The reaction HfCl4 → HfCl3* + Cl* at a full inhibitor layer of butyltrihydroxysilane (bound by Si(nBu)(OH)3 + OH* → SiC4H11O3* + H2O; 4.2 per nm²) on amorphous HfO2 with 6.7×10¹⁴ OH/cm² (1.19 nm² cell, gas at 10 Pa) was studied in transition-state theory on rev-vdW-DF2//r²SCAN+rVV10 (remark: not checked against measurements; a lower path may exist; from a constrained structure, not a true saddle; one patch of a glass that a learned potential made; the product can fall back, so it assumes a further step that takes 1 s; the reference layer relaxed to a lower form; the top is only an upper limit; the top may be a constrained point on the way into the layer; with estimated vibrations), where its common logarithm of the net per-site reaction rate in s⁻¹ at 150 °C, competition from other reactions ignored equals -18.1, its common logarithm of the net per-site reaction rate in s⁻¹ at 250 °C, competition from other reactions ignored equals -17.2 and its common logarithm of the net per-site reaction rate in s⁻¹ at 350 °C, competition from other reactions ignored equals -16.6.